Calculated properties

Formula, Space group, Case, Functional, Remark, Result
alpha-aluminum oxide, -, "Si_{Al}–Hf_{Al} center, charge +1, spin 1/2, about C3 symmetry, nucleus: Al with 6 O at 1.81 to 2.01 Å, 3.8 Å from the atom with the most spin, mean of 3 alike", hybrid DFT (HSE06), "this charge is never the stable one; the sign means little, as η is near 1", quadrupole coupling constant CQ(²⁷Al) -4.11 MHz; asymmetry of the EFG tensor 0.95
ruthenium metal, P63/mmc, "Ti-S pair (Ti on Ru's site and S on Ru's site), 96-site supercell, pair separation 2.67 Å, lattice-site separation 2.65 Å, 2 common host neighbors", DFT (r2SCAN), this method missed its lab check on indium's pairs in Cu and Ag, "E_bind (> 0 attractive, < 0 repulsive) 0.343 eV"
gas-phase silylation reaction MoI4 + SiH2Cl2 → Mo(SiHCl2)I3 + HI, -, -, ωB97X-D3(BJ), -, "reaction entropy ΔSr (298 K, 1 bar) -5.0 J/(mol K); change in zero-point energy on reaction -7.2 kJ mol⁻¹"
amorphous InZnO_x (In/Zn = 2/1), -, "O atom (neighbours In at 2.09 Å (which has 5 O), In at 2.15 Å (6 O), In at 2.18 Å (5 O), In at 2.31 Å (6 O); 2.48 Å from the defect) at an O vacancy (charge +2; the missing O was bonded to 4 In; nearest metals In at 2.1 Å, In at 2.3 Å, In at 2.5 Å, In at 2.6 Å and In at 3.3 Å)", DFT (r2SCAN), such values missed their lab check; a learned potential made the glass, nuclear quadrupole coupling constant C_Q of ¹⁷O 2.60 MHz; asymmetry ηQ of the quadrupole coupling tensor 0.86
ordered In0.75Al0.25As, P-43m, "Fe_{i} center, alloy with ordered site occupancies", r2SCAN+rVV10 with HSE06 band edges, a lower state may be missing; a further charge may be stable, highest stable defect charge state 2 e; lowest stable charge state 0.00 e
diamond cubic silicon, Fd-3m, "Cr_{i}–Al_{Si} center, M_tot = 4 μ_B at q = +1, M_tot = 5 μ_B at q = 0", HISS, such values missed their lab check, "vertical emission energy for radiative capture of an electron by the defect in charge state +1 0.94 eV; vertical photoionisation energy for electron release from charge state 0 1.09 eV; vertical transition energy for radiative hole capture, initial charge state 0 0.33 eV; vertical optical ionization energy, hole to the valence band, initial charge state +1 0.48 eV"
SiH3N(CH3)2* → SiH2N(CH3)2* + H* on Si-terminated C54-TiSi2(111) with preadsorbed CH3CH(CH3)O at 4.4 nm⁻², -, simulation cell of 1.36 nm² in the surface plane, harmonic transition-state theory on rev-vdW-DF2, "this method missed its lab check on clean surfaces' barriers; the layer has a lower arrangement that the search missed; the surface itself rearranges; counts from the reactant's rearranged layer; the top may be too high, as its layer is in a higher form than the reactant's; the search may have missed a lower arrangement of the layer; may be too fast, as any rise to the separated fragments isn't counted", "base-10 logarithm of the reaction probability per incident gas molecule at 300 °C, if not blocked by the layer -17.4"
P on the Al site at the coincidence interface between IrAl(110) and Ta-terminated TaN(0001) in the WC structure, -, "one solute per 1.14 nm² of interface, lattice-matched at 9:16 surface cells with a 5.9° twist, mismatch strain of -0.4% and -4.2% taken up by TaN", DFT (PBEsol), "the same calculation in r2SCAN missed its lab check; an idealized interface, with no sites tried inside the TaN; the conductor would break within itself first", "Δ(2γ_int) per solute atom in the Rice-Wang model, solute on the TaN fracture surface (negative = embrittling) 0.26 eV"
NH-precovered Mo(321) (10.8 NH per nm²) with adsorbed Mo(C6H6)2, -, simulation cell of 1.67 nm² in the surface plane, rev-vdW-DF2, this method missed its lab check on clean surfaces; an adsorbed state may be short-lived; it may split as it lands, chemisorption or physisorption energy (negative if bound) -0.57 eV
interstitial O near the interface of HfO2/SiO2 on Si(001), -, "0.8 Å into the Si from interface 1, the upper (001) face of Si against SiO2, bonded to 2 Si at charge 0, bonded to 2 Si at charge -2", DFT (r2SCAN), one site in one model; the defect moves or rebonds away from this site; not converged with the cell's size; its depth differs with its charge; the same calculation in HSE06 missed its lab check, effective U for charge state -1 -8.71 eV
wurtzite aluminum nitride, P63mc, "Cr_{Al} center, charge 0, spin 3/2, about Cs symmetry, nucleus: Al with 4 N at 1.85 to 1.90 Å, 3.15 Å from the atom with the most spin, mean of 2 alike", PBEsol on HSE06 geometries, -, quadrupole coupling constant CQ(²⁷Al) 1.90 MHz; spin density integrated over the atom's Voronoi cell 0.020 electrons
"fluorinated monoclinic HfO2(001) with 7.6 bridging F per nm², then modified by replacing O with 2 F at 0.9 per nm²", -, "recoil ejection of HfF3 from the surface, outward-normal kick to the whole HfF3 group incl. shared ligands, 4 Hf-O and 3 F-Hf bonds to the surface, Hf 2.30 Å below the highest atom, 1.06 nm² cell, 0 K", r2SCAN molecular dynamics, "not checked against measurements; may be off, as the trajectory didn't conserve energy well", estimated asymptotic outward kinetic energy of HfF3O for an initial recoil energy of 23.94 eV 0.01 eV
a free-standing (010) film of 6 cation layers cut from polar orthorhombic (Pca21) ZrO2, -, "polar axis c, with 2 H2O taken up on each face per 27 Å² cell", PBEsol on r2SCAN+rVV10 geometries, the same calculation in r2SCAN+rVV10 missed its lab check; the bare film is only metastable, adsorption energy per H2O relative to the bare film (negative if favorable) -1.576 eV
4H-SiC, P63mc, "Al on C's site, 4H polytype, charge -1, on the C site with 4 Si at 1.89 Å, atom: Si with 3 C at 1.89 Å and 1 Al at 2.18 Å, 2.2 Å from the defect", DFT (r2SCAN), "metastable, as the same atoms form a lower defect", ground-state Bader charge of Si 1.42 e; Si Bader charge variation ΔQ with respect to the perfect lattice -1.31 e
the reaction CHCHNH2* → CHCHNH* + H* on Co/Si-terminated CoSi2(110), -, -, harmonic transition-state theory on optB88-vdW//rev-vdW-DF2, the same calculation in rev-vdW-DF2 missed its lab check on barriers, "log10 of the forward rate constant in s⁻¹ at 200 °C 5.2; log10 of the forward rate constant in s⁻¹ at 300 °C 6.7; log10 of the forward rate constant in s⁻¹ at 400 °C 7.8; log₁₀(k_−1/s⁻¹), reverse step, per site with θ = 1 for each reacting adsorbate, T = 300 °C 1.5"
a single Ta adatom at a close-packed step of Cu(100), -, -, transition-state theory on PBEsol with r2SCAN+rVV10's prefactor, "the same calculation in r2SCAN+rVV10 missed its lab check on barriers; the adatom is metastable, as it's lower once it enters or rearranges the surface; functionals disagree on its spin", hop frequency per pathway for crossing the descending step at 25 °C 2.7e-16 s⁻¹; hop frequency per pathway for crossing the descending step at 100 °C 1.2e-10 s⁻¹; hop frequency per pathway for crossing the descending step at 250 °C 0.00034 s⁻¹; hop frequency per pathway for crossing the descending step at 400 °C 1.3 s⁻¹